Simulation summary

- Pb3Se4Sn (space group No. 221): DFT (LDA) (remark: doubtful: the cell and its end members may not have kept one structure) PbSe–SnSe mixing energy (Fm-3m endmembers as reference) 2.756 meV per atom
- SnPbSe2 (space group P4/mmm): DFT (LDA) (remark: doubtful: it includes the strain energy of another functional's geometry) PbSe–SnSe mixing energy (Fm-3m endmembers as reference) 3.205 meV per atom
- PbSe4Sn3 (space group No. 221): DFT-PBE (remark: doubtful: it includes the strain energy of another functional's geometry) PbSe–SnSe mixing energy (Fm-3m endmembers as reference) 5.878 meV per atom